## Li₃NiCr₃S₈ (space group R3̄m, no. 166)
r2SCAN shifted to the HSE06 gap results
ordinary index no at 589 nm (E ⊥ c): 3.36
nc(589 nm): 2.62

## K₄ZnBi₂ (space group C222₁, no. 20)
r2SCAN+rVV10 shifted to the HSE06 gap results
n (E ∥ a, λ = 589 nm): 3.07
n (E ∥ b, λ = 589 nm): 2.86
nc(589 nm): 4.81

## Rb2AgSc3F12 (space group R-3m)
r2SCAN shifted to the HSE06 gap results
ordinary index no at 589 nm (E ⊥ c): 1.45
nc(589 nm): 1.50

## Na₃TiV₃O₈ (space group C2/m, no. 12)
r2SCAN+U shifted to the HSE06 gap results
principal refractive index at 589 nm (axis nearly normal to the ab plane): 1.86
index of refraction at 9° to the a-axis for a wavelength of 589 nm: 2.09
n (E ∥ b, λ = 589 nm): 2.32

## C₂₃H₂₇BrO₄ (space group P1, no. 1)
r2SCAN+rVV10 shifted to the HSE06 gap results
RI at 589 nm (59° from the c axis): 1.59
RI at 589 nm (48° from the c axis): 1.71
refractive index at 589 nm in a direction 30° from the b axis: 1.81

## NaIn₂F₇ (space group Cmmm, no. 65)
r2SCAN shifted to the HSE06 gap results
n (E ∥ a, λ = 589 nm): 1.45
n (E ∥ b, λ = 589 nm): 1.45
nc(589 nm): 1.44

## SrCu₂SiS₄ (space group I4̄2m, no. 121)
r2SCAN shifted to the HSE06 gap results
ordinary index no at 589 nm (E ⊥ c): 2.64
nc(589 nm): 2.44

## SrCa₂PbCl₈ (space group P2/m, no. 10)
r2SCAN+rVV10 shifted to the HSE06 gap results
RI at 589 nm (17° from the c axis): 1.78
index of refraction at 17° to the a-axis for a wavelength of 589 nm: 1.78
n (E ∥ b, λ = 589 nm): 1.81

## Ba₇SiO₄(BO₃)₃Br (space group P6₃mc, no. 186)
r2SCAN shifted to the HSE06 gap results
ordinary index no at 589 nm (E ⊥ c): 1.81
nc(589 nm): 1.84

## Na₂Cr₂SiS₆ (space group C2/m, no. 12)
r2SCAN shifted to the HSE06 gap results
refractive index at 589 nm normal to the ab plane: 2.41
n (E ∥ b, λ = 589 nm): 2.84
n (E ∥ a, λ = 589 nm): 2.86

## BaCe₂MnS₅ (space group I4/mcm, no. 140)
r2SCAN shifted to the HSE06 gap results
ordinary index no at 589 nm (E ⊥ c): 2.62
nc(589 nm): 2.53

## K₃Ac₂BiO₆ (space group C2/m, no. 12)
r2SCAN shifted to the HSE06 gap + SOC results
refractive index at 589 nm normal to the ab plane: 1.98
n (E ∥ a, λ = 589 nm): 2.13
n (E ∥ b, λ = 589 nm): 2.13

## La2CdO2S2 (space group P42/nmc)
r2SCAN shifted to the HSE06 gap results
ordinary index no at 589 nm (E ⊥ c): 2.40
nc(589 nm): 2.36

## NaCu₂UBr₈ (space group P1̄, no. 2)
r2SCAN+U shifted to the HSE06 gap results
RI at 589 nm (45° from the c axis): 1.28
refractive index at 589 nm in a direction 25° from the b axis: 1.82
refractive index at 589 nm nearly normal to the bc plane: 1.81

## Ag₃Rh₂NpS₆ (space group C2/m, no. 12)
r2SCAN shifted to the HSE06 gap results
n (E ∥ b, λ = 589 nm): 3.53
RI at 589 nm (35° from the c axis): 3.77
index of refraction at 20° to the a-axis for a wavelength of 589 nm: 3.87

## Cu₂GaBSe₄ (space group I4̄, no. 82)
r2SCAN shifted to the HSE06 gap results
ordinary index no at 589 nm (E ⊥ c): 3.14
nc(589 nm): 3.22